{"compound": "CoNb4Si", "space_group": "#124", "system": "r2SCAN-optimized geometry", "method": "HSE06 + Boltzmann transport with a constant relaxation time", "remark": "the same calculation in r2SCAN missed its lab check on Hall coefficients for a constant mean free path; a component's sign depends on the scattering that is assumed", "ordinary low-field Hall coefficient RH for B ∥ a at 295 K (negative for electrons) [×10⁻¹⁰ m³/C]": 1.64, "low-field ordinary Hall coefficient RH at 295 K for B ∥ c [×10⁻¹⁰ m³/C]": 4.37, "ordinary ⟨RH⟩ (295 K, B → 0, orientation average) [×10⁻¹⁰ m³/C]": 2.55}
{"compound": "zinc-blende SiGe", "space_group": "F-43m", "system": "Se on Si's site, an ordered alloy, net spin 0 μB at charge +2 and 1 μB at charge +1", "method": "HSE06 hybrid DFT", "trap level Et − Ev (1+/2+) [eV]": 0.43, "trap depth Ec − Et (1+/2+) [eV]": 0.66}